Simulation summary

With r²SCAN, we obtain for lutetium scandium rhodium carbide (LuSc₂RhC₄) (C2/m, #12) an E_form of -0.6 eV atom⁻¹.